Compound, Symmetry, System, Method, Remark, Result
Bi4As2Se3, P-3m1, -, rev-vdW-DF2, -, E_form -0.20 eV/atom
La2Ni4ZnAl3, P-4m2, -, LDA, -, DOS near E_F (about ±0.2 eV) 0.781 states/eV per atom
Mn-Ni-Pt compound MnNiPt6, I4/mmm, -, v2-sregTM, -, magnetization M 0.73 μB/atom
Hg3STe2, Imm2, -, PET-OMat-S (machine-learned potential), -, E_form -0.14 eV/atom
Pd3Sn, Fm-3m, on the lattice of Li3Sn, TM, -, DOS near E_F (about ±0.2 eV) 0.450 states/eV per atom; ⟨v_F⟩ 7.895 10⁵ m/s
Hf-Ag compound HfAg, P4/nmm, -, vdW-DF2, -, DOS near E_F (about ±0.2 eV) 0.582 states/eV per atom; ⟨v_F⟩ 4.724 10⁵ m/s; Voigt–Reuss–Hill shear modulus 39.17 GPa; Young's modulus (Voigt–Reuss–Hill average) 103.5 GPa; elastic constant C11 136.0 GPa; elastic constant C12 79.55 GPa
Co-Pd compound CoPd7, Fm-3m, -, SevenNet-0 (machine-learned potential), -, longitudinal wave velocity of the polycrystalline aggregate 4.555 km s⁻¹; isotropic aggregate V_S 2.054 km s⁻¹; elastic Debye temperature θ_D 279.5 K
ordered Ba0.5Sr0.5O2, C2/m, -, GGA-PBEsol, doubtful, unit-cell parameter c 5.516 angstrom; shortest Ba–neighbor distance in the first coordination shell 2.637 angstrom; maximum distance from Ba to its first-shell neighbors 2.906 angstrom
Ag2InAlSSe3, P1, -, GGA-PBEsol, -, lowest photon energy hν with α ≥ 10 μm⁻¹ 2.026 eV; power reflection coefficient at 589 nm 31.30 %; index of refraction at 589 nm 3.433; imaginary refractive index (589 nm) 0.581; index of refraction at 193 nm 1.903; imaginary refractive index (193 nm) 1.950
rubidium potassium sodium antimonide RbKNaSb, P63mc, -, GGA-PBEsol, -, V/N 38.4 Å³ per atom
Ti-Mo-Al compound Ti3Mo2Al, P4/mmm, -, r²SCAN, -, unit cell dimension a 3.230 angstrom; unit-cell parameter c 9.202 angstrom; mass density 6.271 g/cm3; average nearest-neighbor distance 2.707 angstrom
cesium ruthenium iodide Cs2RuI6, Fm-3m, -, r²SCAN, -, calculated E_gap 0.00 eV